DFT results

| compound | system | functional | remark | mean static permittivity (at fixed strain) | lowest principal static permittivity (at fixed strain) | middle principal static permittivity (at fixed strain) | highest principal static permittivity (at fixed strain) |
|---|---|---|---|---|---|---|---|
| (Ga, Ta)-codoped t-Hf<sub>0.5</sub>Zr<sub>0.5</sub>O<sub>2</sub> (P42/nmc) with dopants on 3.12% and 3.12% of cation sites, respectively | zero stress, one Hf<sub>15</sub>Zr<sub>15</sub>GaTaO<sub>64</sub> special quasirandom structure (SQS) | HSE06 | the same calculation in r2SCAN+rVV10 missed its lab check | 61.1 | 18.1 | 60.7 | 104.4 |